Simulation summary

the second intermediate in the aqueous oxidation of the Si-B bond of SiH2(OH)-BH3⁻ (a cluster model of boron-doped silicon) by H2SO5, 3 further explicit waters, etchant at 1 mol/L, its parts already together, multistep oxidation; at this point: adduct; ωB97M-V/SMD//B3LYP-D4; Wiberg index of the scissile Si–B bond to the leaving group: 0.33; intrinsic atomic orbital partial charge on the central silicon atom: 1.25 e; IAO-derived partial atomic charge on the B being displaced: -0.39 e